Simulation summary

At the SevenNet-l3i5 (machine-learned potential) level, Ba3Ti2ZrO9 in Amm2 shows a formation energy of -3.13 eV/atom.
According to PBEsol, FePdB2 in Amm2 (remark: doubtful: it includes the strain energy of another functional's geometry) has a formation energy of -0.17 eV/atom.
According to PBEsol, Au2ZnGeS4 in I-42m has a formation energy of -0.23 eV/atom.
At the SCAN level, Zn3S2Se in Cm (remark: doubtful: it includes the strain energy of another functional's geometry) shows a formation energy of -0.88 eV/atom.